r2SCAN+U gives BGaMnO$_{5}$ [P2$_{1}$/c, #14] a largest atomic moment of 2.54 μB, a magnetisation of 0.00 T and a lead of parallel spins over the best other order of -6.8 meV per magnetic atom.

r2SCAN+rVV10 gives BiInTe [P2$_{1}$/m, #11] (spin-restricted) an energy of formation of -0.25 eV/atom.

r2SCAN+rVV10 gives F$_{8}$MgMo [P4/mcc, #124] a density of 3.98 g/cm³, an energy above competing phases of 183 meV/atom and a cohesive energy of 4.36 eV/atom.

PBEsol+DMFT at 600 K with a fixed double counting, paramagnetic gives Al$_{2}$Fe$_{4}$MoTa [P4/mmm, #123] (double counting: fixed, bands: pbesol, kelvin: 600) a paramagnet's gap by DMFT of 0.0 eV, a mass enhancement by DMFT of 1.72, an electronic heat capacity coefficient γ by DMFT, per formula unit of 30.7 mJ/(mol K²), a paramagnet's largest lasting local moment along one axis by DMFT of 0.44 μB and a largest instantaneous local moment along one axis by DMFT of 1.75 μB.

r2SCAN+rVV10 gives Cu$_{2}$HgRuSe$_{4}$ [P2$_{1}$, #4] an energy of formation of -0.27 eV/atom.

r2SCAN+U predicts that FeO$_{5}$ScZn$_{2}$ [Pnma, #62] has a volume of 11.6 Å³/atom.

r2SCAN meta-GGA gives InS$_{5}$TaTl$_{2}$ [I4/m, #87] a net moment of 0.00 μB/atom.

r2SCAN+U predicts that Au$_{2}$Co$_{2}$O$_{5}$ [P4$_{2}$mc, #105] has a volume of 13.8 Å³/atom.

r2SCAN+U+rVV10 gives Bi2Fe2O5 [I4/mmm] a net moment of 0.00 μB/atom.

r2SCAN meta-GGA gives CoMg$_{2}$Ni$_{3}$ [R$\bar{3}$m, #166] a density of 6.02 g/cm³, an energy above competing phases of 21 meV/atom, a cohesive energy of 3.80 eV/atom and a states at Fermi level of 0.74 per eV per atom.

r2SCAN meta-GGA predicts that HfWO4 [P-1] (no spin) has a bulk modulus of 219 GPa.

r2SCAN meta-GGA predicts that B$_{20}$Ga$_{3}$Ti$_{13}$ [Pmmm, #47] has a volume of 9.6 Å³/atom.